{"compound": "ordered In1.5Al0.5O3", "space_group": "Cm, monoclinic", "system": "at p = 4 GPa", "method": "GGA-PBE", "cell parameter a [Å]": 12.96, "unit-cell edge length b [Å]": 3.289, "c lattice constant [Å]": 6.056, "mass density [g/cc]": 6.053, "mean nearest-neighbour (NN) spacing [Å]": 1.967}
{"compound": "ordered In2S2.5Se0.5", "space_group": "C2, monoclinic", "method": "GGA-PBE", "cell parameter a [Å]": 11.65, "unit-cell edge length b [Å]": 6.691, "c lattice constant [Å]": 7.204, "mass density [g/cc]": 4.955, "mean nearest-neighbour (NN) spacing [Å]": 2.595, "lattice angle β of the conventional cell [degrees]": 123.5}
{"compound": "ordered Ba0.5Ca0.5TiO3", "space_group": "P4/mmm, tetragonal", "system": "-2.4% equibiaxial strain in (110)", "method": "DFT-LDA", "cell parameter a [Å]": 3.865, "c lattice constant [Å]": 7.554, "mass density [g/cc]": 5.435, "mean nearest-neighbour (NN) spacing [Å]": 2.049, "minimum first-shell coordination distance d_min of Ba [Å]": 2.678, "first-shell Ba bond distance (max.) [Å]": 2.788}
{"compound": "ScAu2", "space_group": "I4/mmm, tetragonal", "method": "GGA-PBEsol", "cell parameter a [Å]": 3.509, "c lattice constant [Å]": 8.692, "mass density [g/cc]": 13.62, "mean nearest-neighbour (NN) spacing [Å]": 2.850, "observed": "a = 3.508, c = 8.725 Å (MoSi2 type)"}
{"compound": "Cd2Cr4O9F2", "space_group": "C2/m", "method": "PBE+U", "cell parameter a [Å]": 14.67, "unit-cell edge length b [Å]": 3.768, "c lattice constant [Å]": 10.23, "lattice angle β of the conventional cell [degrees]": 133.1}
{"compound": "CoNi2Cu", "space_group": "P2/m", "method": "GGA-PBEsol", "cell parameter a [Å]": 4.299, "unit-cell edge length b [Å]": 2.440, "c lattice constant [Å]": 4.320, "mass density [g/cc]": 9.389, "mean nearest-neighbour (NN) spacing [Å]": 2.440, "lattice angle β of the conventional cell [degrees]": 110.6}
{"compound": "ScTiCu2", "space_group": "P4/mmm", "system": "-2.4% biaxial strain in the (001) plane", "method": "GGA-PBEsol", "cell parameter a [Å]": 3.044, "c lattice constant [Å]": 6.467, "mass density [g/cc]": 6.096, "mean nearest-neighbour (NN) spacing [Å]": 2.645, "minimum first-shell coordination distance d_min of Cu [Å]": 2.595, "first-shell Cu bond distance (max.) [Å]": 3.044}
{"compound": "ordered Ge0.5Si0.5O2", "space_group": "C2/m, monoclinic", "system": "at p = 1.5 GPa", "method": "GGA-PBEsol", "cell parameter a [Å]": 8.597, "unit-cell edge length b [Å]": 5.562, "c lattice constant [Å]": 8.623, "mass density [g/cc]": 5.307, "mean nearest-neighbour (NN) spacing [Å]": 1.805, "minimum first-shell coordination distance d_min of O [Å]": 1.761}